Crystal & Symmetry & System & Theory & Remark & Result \\
\hline
Yb2SO & P4/mmm & -1% biaxial strain in the (001) plane & MACE-MPA-0+D3(BJ) (machine-learned potential) & - & energy relative to the unstrained cell 3.062 meV/atom; mean in-plane stress, positive in tension -2.861 GPa \\
γ-tellurium dioxide & P2$_{1}$2$_{1}$2$_{1}$ & +0.8% strain applied along the [100] axis & PBE & - & energy relative to the unstrained cell 0.023 meV/atom; uniaxial stress, positive in tension 0.334 GPa \\
lutetium bismuth aluminum oxide (LuBiAl$_{2}$O$_{6}$) & R3 & under biaxial strain of +2.4% in the (0001) plane, other dimensions fixed & PBE & doubtful & energy relative to the unstrained cell 16.15 meV/atom \\
Al4PAs2Sb & Pmm2 & +2.4% uniaxial strain along [100], other dimensions held & PET-MAD-S 1.6 (machine-learned potential) & - & energy relative to the unstrained cell 4.865 meV/atom; uniaxial stress, positive in tension 2.691 GPa \\
Ga$_{2}$PSb & P-4m2 & +3% equibiaxial strain in (001) & PET-OMAD-S (machine-learned potential) & - & energy relative to the unstrained cell 12.31 meV/atom; mean in-plane stress, positive in tension 2.560 GPa \\
intermetallic MgCu$_{6}$Zn & P4/mmm & -1.6% equibiaxial strain in (110) & CHGNet 0.3.0 (machine-learned potential) & - & energy relative to the unstrained cell 2.799 meV/atom; mean in-plane stress, positive in tension -2.107 GPa \\
Zn6SeTe5 & P3m1 & +1% uniaxial strain along [1-100] & PET-OMAD-S+D3(BJ) (machine-learned potential) & - & energy relative to the unstrained cell 0.539 meV/atom; uniaxial stress, positive in tension 0.658 GPa \\
SnGe2O6 & C2 & -1.2% biaxial strain in the (001) plane & PET-OMat-S (machine-learned potential) & - & energy relative to the unstrained cell 0.771 meV/atom; mean in-plane stress, positive in tension -0.655 GPa \\
BaSrTi2O6 & P4/mmm & +1.5% uniaxial strain along [001], other dimensions held & rigid-ion Morse (force field) & - & energy relative to the unstrained cell 1.957 meV/atom; uniaxial stress, positive in tension 3.286 GPa \\
Ge$_{9}$Si$_{5}$ & R3m & -0.8% equibiaxial strain in (0001) & Tersoff (force field) & - & energy relative to the unstrained cell 1.725 meV/atom; mean in-plane stress, positive in tension -1.613 GPa \\
Cd2ZnSeTe2 & P3m1 & +1.6% biaxial strain in the (10-10) plane, other dimensions held & Stillinger-Weber (force field) & - & energy relative to the unstrained cell 5.199 meV/atom; mean in-plane stress, positive in tension 1.706 GPa \\
rock salt tin selenide & Fm-3m & uniaxial [001] strain of +1.5%, laterally clamped & PBEsol & - & energy relative to the unstrained cell 2.306 meV/atom; uniaxial stress, positive in tension 2.020 GPa \\
NbWS2Te2 & - & sheet, -0.5% biaxial strain in its plane & PET-MAD-S 1.6 (machine-learned potential) & - & energy relative to the unstrained cell 0.615 meV/atom; mean in-plane stress, positive in tension -0.588 N/m \\
Ga$_{2}$Al$_{2}$PAs$_{3}$ & P-4m2 & -1% equibiaxial strain in (001) & PET-OMAD-S (machine-learned potential) & - & energy relative to the unstrained cell 1.457 meV/atom; mean in-plane stress, positive in tension -1.065 GPa \\
InGa3Te4 & P3m1 & +2% uniaxial strain along [1-100] & MACE-MPA-0+D3(BJ) (machine-learned potential) & - & energy relative to the unstrained cell 2.021 meV/atom; uniaxial stress, positive in tension 1.055 GPa \\
GeSiO$_{4}$ & Pmn2$_{1}$ & +0.8% equibiaxial strain in (001) & MACE-MPA-0 (machine-learned potential) & - & energy relative to the unstrained cell 1.659 meV/atom; mean in-plane stress, positive in tension 3.719 GPa \\